Computed values

ordered Sn0.5Ge0.5SSe in P3m1, neutral germanium self-interstitial, 24-atom host supercell, chemical potentials taken from the elemental phases by DFT-r2SCAN (remark: doubtful: it includes the strain energy of another functional's geometry) -> formation energy 0.0 eV
YIn3Te4 in R-3m, neutral In vacancy (site 1 of 2), 32-atom cell, from the pure elements by DFT-r2SCAN -> formation energy 0.8 eV
Hf3VCN3 in Amm2, neutral V vacancy, 32-atom cell, from the pure elements by DFT-r2SCAN -> formation energy 2.6 eV
TaPtTe5 in P2_1/m, neutral vacancy on the tellurium sublattice (2-fold site), 28-atom host supercell, chemical potentials taken from the elemental phases by HSE06+D3(BJ) (remark: doubtful: it includes the strain energy of another functional's geometry) -> formation energy 2.5 eV
HfRhP in P31m, neutral Hf-on-Rh antisite, 27-atom cell, from the pure elements by SG4 -> formation energy 1.5 eV
K3OBr in P4/mbm, neutral vacancy on the bromine sublattice, 30-atom host supercell, chemical potentials taken from the elemental phases by DFT (LDA) (remark: doubtful: it includes the strain energy of another functional's geometry) -> formation energy 4.3 eV
ScGeNbO6 in P4_2nm, neutral vacancy on the oxygen sublattice (site 3 of 3), 36-atom host supercell, chemical potentials taken from the elemental phases by BEEF-vdW (remark: doubtful: it includes the strain energy of another functional's geometry) -> formation energy 4.2 eV
Zr2PtNi3Si4 in P-4m2, neutral zirconium on the silicon site (site 2 of 3), 40-atom host supercell, chemical potentials taken from the elemental phases by DFT-r2SCAN -> formation energy 2.2 eV
MgCo2BiO6 in R3, neutral cobalt on the magnesium site, 40-atom host supercell, chemical potentials taken from the elemental phases by DFT-r2SCAN (remark: doubtful) -> formation energy 3.6 eV
La6RhP2S3 in C2/m, neutral vacancy on the sulfur sublattice (site 2 of 2), 36-atom host supercell, chemical potentials taken from the elemental phases by DFT-HSE06 (remark: doubtful: it includes the strain energy of another functional's geometry) -> formation energy 5.0 eV
PbP2O6 in P21/c, neutral H interstitial, 72-atom cell, from the pure elements by vdW-DF (remark: doubtful: it includes the strain energy of another functional's geometry) -> formation energy 2.5 eV
SrCuGe in P6_3/mmc, neutral vacancy on the germanium sublattice, 24-atom host supercell, chemical potentials taken from the elemental phases by DFT-HSE06 (remark: doubtful: it includes the strain energy of another functional's geometry) -> formation energy 1.4 eV
La2Rh4CuSn3 in P-4m2, neutral Rh vacancy (site 1 of 3), 30-atom cell, from the pure elements by r2SCAN+SOC (remark: doubtful: it includes the strain energy of another functional's geometry) -> formation energy 1.3 eV
WTiMo2S8 in Pmm2, neutral molybdenum self-interstitial, 24-atom host supercell, chemical potentials taken from the elemental phases by r2SCAN+D3(BJ) (remark: doubtful: the cells may differ in a second way, such as a distortion that only some of them made, so their differences needn't come from the stated change) -> formation energy 0.0 eV
Na3InP2O8 in C2/m, neutral interstitial helium atom, 42-atom host supercell, chemical potentials taken from the elemental phases by DFT-HSE06 (remark: doubtful: it includes the strain energy of another functional's geometry) -> formation energy 0.7 eV
In5Ga3Te4Se4 in Cm, neutral Ga-on-In antisite (site 1 of 5), 48-atom cell, from the pure elements by rVV10 -> formation energy 0.1 eV